Calculated properties

Crystal & Space group & System & Method & Result \\
\hline
NbS$_{2}$ & R$\bar{3}$m, no. 166 & +1.5% uniaxial strain parallel to [1$\bar{1}$00] & rVV10 & DOS near E$_{F}$ (about ±0.2 eV) 0.674 states/eV per atom; average band velocity magnitude at E$_{F}$ 3.991 10⁵ m/s; strain-induced change in total energy 1.777 meV atom⁻¹; uniaxial stress (tension positive) 1.851 GPa \\
inverse Heusler Mn2CoGe & F-43m & -0.75% biaxial strain in the (001) plane & WC & DOS near E$_{F}$ (about ±0.2 eV) 0.821 states/eV per atom; average band velocity magnitude at E$_{F}$ 1.229 10⁵ m/s; spin polarization near the Fermi level 97.83 %; largest single-site spin moment (m$_{max}$) 2.551 Bohr magnetons \\
PdCu4In & F-43m & - & WC & DOS near E$_{F}$ (about ±0.2 eV) 0.329 states/eV per atom \\
Heusler AlPd$_{2}$Ti & Fm$\bar{3}$m, no. 225 & - & TM & DOS near E$_{F}$ (about ±0.2 eV) 0.828 states/eV per atom; average band velocity magnitude at E$_{F}$ 3.050 10⁵ m/s \\
BiCo$_{3}$CuIn & P3m1, no. 156 & - & PBEsol+SOC & DOS near E$_{F}$ (about ±0.2 eV) 0.830 states/eV per atom; largest single-site spin moment (m$_{max}$) 0.541 Bohr magnetons; maximum magnitude of the site-projected orbital moment 0.045 Bohr magnetons \\
Mo$_{5}$Ti$_{2}$ & R$\bar{3}$m, no. 166 & - & DFT-PBEsol & DOS near E$_{F}$ (about ±0.2 eV) 0.752 states/eV per atom \\
Ca3Cd2As4 & C2/m & - & DFT-r2SCAN & DOS near E$_{F}$ (about ±0.2 eV) 0.085 states/eV per atom; G$_{VRH}$ 27.79 GPa; E$_{Hill}$ 70.45 GPa; Hill-averaged Poisson ratio 0.268; v$_{L}$ (polycrystal) 4.221 km s⁻¹; transverse wave speed c$_{T}$ in a polycrystalline solid 2.378 km s⁻¹ \\
Ag$_{3}$Cu$_{4}$Rh & P2/m, no. 10 & - & DFT-PBEsol & DOS near E$_{F}$ (about ±0.2 eV) 0.464 states/eV per atom \\